Simulation summary

Within optB86b-vdW, Nb substituting for Ti (12-fold site) in Ti2As (space group P31m) (1 in 18) is found to have an electronic DOS in a window of about ±0.4 eV centered on the Fermi energy of 0.952 states/eV per atom.

The (100) surface of SnSe3 (space group P21/m) (16.8 Å film) was studied in MS1, where its E_vac − E_CBM equals 4.4 eV.

A neutral molybdenum self-interstitial in tetragonal SrMo2Si2C (space group P4/mmm) (calculated in a cell of 24 atoms) was studied in r²SCAN, where its greatest distance moved by any host atom equals 0.887 Å.

Within LDA+U, yttrium on the calcium site in rhombohedral SrCa2Mg9 (space group R-3m) (1 out of 8) is found to have an electronic DOS in a window of about ±0.4 eV centered on the Fermi energy of 0.652 states/eV per atom.

Within r2SCAN+D3(BJ), bismuth on the selenium site (3-fold site) in orthorhombic TiSe5 (space group Cmcm) (doped with 3.33% bismuth) is found to have a lattice constant a of 3.546 Å, a unit cell dimension b of 13.51 Å, a lattice parameter c of 12.21 Å, an average bond length at the dopant site (3 nearest neighbors) of 2.853 Å and a relative change in volume per atom of 0.818 %.

Within r²SCAN, lithium on the gallium site (site 1 of 3) in tetragonal Sr2Pd3AuGa4 (space group P-4m2) (1 out of 16) is found to have a substitution energy E_sub of 0.3 eV.

The (101) surface of NdZnAsO (space group P4/nmm) (3.6 Å film) was studied in PBEsol+SOC, where its magnetization M equals 0.7 Bohr magnetons per atom.

Within HSE06+D3(BJ), a neutral fluorine self-interstitial in monoclinic VB2F8 (space group C2/m) (calculated in a cell of 33 atoms) (remark: doubtful) is found to have a calculated widest band gap in the vicinity of the Fermi level of 2.256 eV.

Al substituting for Ni in NiF2 (space group Cmmm) (1 in 8) was studied in GGA-PBEsol (remark: doubtful: it relaxed to a cell whose proportions differ from the given one's by over 8%), where its calculated widest band gap in the vicinity of the Fermi level equals 0.920 eV and its calculated electronic gap between occupied and empty levels equals 0.000 eV. Experimentally, undoped NiF2 (P42/mnm) has a band gap of 9.0 eV.

A neutral missing nitrogen atom (site 3 of 3) in triclinic K2FeCuC6N6 (space group P-1) (calculated in a cell of 32 atoms) was studied in r²SCAN, where its calculated widest band gap in the vicinity of the Fermi level equals 1.431 eV and its calculated electronic gap between occupied and empty levels equals 0.000 eV.

the (110) tetragonal WFe5Al4 surface (space group P4/mmm) (8.1-Å-thick slab) was studied in HSE12s, where its electronic DOS in a window of about ±0.2 eV centered on the Fermi energy equals 0.314 states/eV per atom, its electron spin polarization in an energy window around EF equals -7.72 % and its highest spin moment of any atom equals 3.241 μ_B.

Within PET-OMat-S (machine-learned potential), LaNiRhSn2 (space group P4/nmm) is found to have a lowest optical phonon frequency at Γ (imaginary shown as negative) of 51.01 cm-1.